First-principles data

compound, symmetry, method, formation energy [eV/atom]
YAu2Zn4, P42/mnm, r2SCAN, -0.45
BaSn4Sb2, "R-3m, No. 166", r2SCAN+rVV10, -0.23